| compound | case | method | remark | result |
|---|---|---|---|---|
| SiH3SiH2 adsorbed on Co/Si-terminated CoSi(100) precovered with 1.9 (EtCp) per nm² | 1.56 nm² cell | rev-vdW-DF2 | - | shortest adsorbate-to-substrate Si–Co bond distance 2.27 Å; shortest adsorbate-surface Si-Si bond length 2.78 Å; shortest adsorbate-to-substrate H–Co bond distance 1.53 Å; max. Si-H bond length (adsorbate) 1.81 Å; internal Si-Si bond length of the adsorbate 2.41 Å |
| bare monoclinic HfO2(001) | ordered monolayer of the carboxylic acid C12H24O3 (R-COOH → RCOO* + H*, R = 11-hydroxyundecyl, H* on a surface anion), 2.53 molecules per nm², 2 per cell | optB88-vdW on rev-vdW-DF2 geometries | this kind of calculation missed its lab check; such changes were mostly too negative; the surface may rebuild to a lower form; includes a rearrangement of the surface | ΔΦ (vacuum level shift, no band bending) -1.72 eV |
| reaction SiH3N(CH3)2* → N(CH3)2* + SiH3* on Ru/Si-terminated CsCl-type RuSi(110) precovered with 7.2 Cl per nm² | 0.97 nm² cell | harmonic transition-state theory on RPBE//rev-vdW-DF2 | the barrier may be too high, as the path starts above the reactants' lowest state; the layer rearranges into a higher form than its reference, and a lower one may exist; only an estimate, as no saddle converged; may be too fast, as any rise to the separated fragments isn't counted | log10 of the probability of reaction per impinging gas molecule at 300 °C, provided the layer does not block it -41.4 |
| [Pb(C6H4O2)2]²⁻(aq) | distorted seesaw, singlet, ligand bound by 4 phenolic O; ligand, in any protonation state: catecholate | ωB97M-V/SMD//B3LYP-D4 with no outer waters | - | lowest Wiberg bond order from Pb to the ligand's phenolic O 0.33; highest Wiberg bond order from Pb to the ligand's phenolic O 0.41 |